Calculations on half-Heusler lanthanum platinum bismuthide(1 0 0) surface in F-43m, #216 with r2SCAN+rVV10 yield a vacuum work function of 3.77 eV.

Calculations on NiAs-type titanium monosulfide(10-11) surface with PBE yield a vacuum work function of 2.85 eV.